TASK run on C interstitial near the SiO₂/4H-SiC(11-20) interface, 0.9 Å into the amorphous SiO2 from interface 1, bonded to 1 C + 1 O at charge +2, bonded to 1 O at charge -2 (remark: one site in one model; includes a wider rearrangement of the stack; the defect moves or rebonds away from this site; not converged with the cell's size; its depth differs with its charge; the same calculation in HSE06 missed its lab check) finished: trap energy ET − EV for the 0/-2 transition, with EV of 4H-SiC = 2.53 eV